Calculated properties

| crystal | case | theory | remark | result |
|---|---|---|---|---|
| N adatom on Rh(111) precovered with 9.9 CO per nm² | A = 1.01 nm² | optB88-vdW//rev-vdW-DF2 | the same calculation in rev-vdW-DF2 missed its lab check on clean surfaces | formation energy with NH$_3$(g) and H$_2$(g) as reference states 1.01 eV; adsorption energy relative to that on the clean surface (positive = destabilized) 0.65 eV |
| Al(N(CH3)2)I adsorbed on Al-terminated D023-ZrAl3(110) | - | optB88-vdW//rev-vdW-DF2 | the same calculation in rev-vdW-DF2 missed its lab check | formation energy relative to Al(s), CH$_4$(g), NH$_3$(g), HI(g) and H$_2$(g) -1.63 eV |
| Al-on-Ga substitutional defect near the amorphous Al$_2$O$_3$/amorphous InGa$_3$Zn$_2$O$_8$ heterointerface | 2.1 Å into the amorphous InGa3Zn2O8 from interface 1, at a site bonded to 4 O, Fermi level at the VBM of amorphous InGa3Zn2O8, against fcc Al and α-Ga | DFT-HSE06 | one site in one model; a hybrid's energy for a metal is a doubtful reference; not checked against measurements | formation energy of the 0 charge state -2.69 eV |
| CCCH$_2$CHC(O)O_ads on iridium (100) | - | optB88-vdW//rev-vdW-DF2 | the same calculation in rev-vdW-DF2 missed its lab check | formation energy E$_f$ with respect to gaseous CH$_4$, H$_2$O and H$_2$ 5.13 eV |